DFT results

PuSb (Fm-3m) / LDA / calculated energy band gap: 0.00 eV
SnFeBe4 (F-43m) / LAK / ΔHf: 0.24 eV/atom
InCuIrTa (F-43m) / r²SCAN / calculated direct band gap: 1.173 eV
Pd4Ag (R-3m), -1% uniaxial strain along [11-20] / EAM (force field) / elastic strain energy: 0.657 meV per atom / longitudinal stress in uniaxial tension (+) or compression (−): -1.431 GPa